Simulation summary

## orthorhombic WHf3C4 (Cmmm)
r2SCAN meta-GGA results
compression modulus: 280 GPa